Task: estimate the r²SCAN+rVV10//rev-vdW-DF2 result for H2O2/Cu(111) (remark: the same calculation in rev-vdW-DF2 missed its lab check).
Answer: chemisorption or physisorption energy (negative if bound) -0.54 eV and formation energy ΔEf with respect to gaseous H2O and H2 3.09 eV

Q: What does RPBE//rev-vdW-DF2 give for F adatom on Ir(211) precovered with 5.5 F atoms per nm² (1.09 nm² cell) (remark: the same calculation in rev-vdW-DF2 missed its lab check on clean surfaces)?
A: The chemisorption or physisorption energy (negative if bound) is -2.99 eV and the adsorption energy penalty vs. the clean surface (positive = weaker binding) is 0.80 eV.

Q: What does RPBE-D3//r²SCAN+rVV10 give for ZrCp(NMe2)3 adsorbed on hydroxylated monoclinic HfO2(-111), with 2.3 terminal OH, 2.3 bridging OH and 2.3 H2O per nm² (coverage 0.76 per nm², intact) (remark: not checked against measurements)?
A: The E_slab+ads − E_slab − E_ads,free is -0.97 eV.

Task: estimate the RPBE-D3//r²SCAN+rVV10 result for benzotriazole adsorbed on Si(100)-(2×1), with one OH and one H on each dimer, and every OH on the same side of the row (coverage 0.85 per nm², intact) (remark: not checked against measurements).
Answer: E_slab+ads − E_slab − E_ads,free -0.84 eV

Task: estimate the r²SCAN+rVV10 result for SiH3Cl adsorbed on the fluorinated α-Al2O3(0001) surface with a bridging F density of 15.3 nm⁻² (coverage 0.73 per nm², intact) (remark: not checked against measurements).
Answer: E_slab+ads − E_slab − E_ads,free -0.23 eV

Task: estimate the ωB97M-V//r²SCAN+rVV10 result for N2H4 adsorbed on single-layer WSe2 without a substrate (coverage 0.66 per nm², intact) (remark: not checked against measurements).
Answer: E_slab+ads − E_slab − E_ads,free -0.29 eV

Q: What does RPBE-D3//r²SCAN+rVV10 give for pyridine adsorbed on a free sheet of graphene (coverage 0.77 per nm², intact)?
A: The E_slab+ads − E_slab − E_ads,free is -0.41 eV.

Q: What does rev-vdW-DF2 give for H2 adsorbed on Mo(110) precovered with 2.3 (Cp) per nm² (1.75 nm² cell) (remark: this method missed its lab check on clean surfaces; an adsorbed state may be short-lived)?
A: The chemisorption or physisorption energy (negative if bound) is -0.45 eV.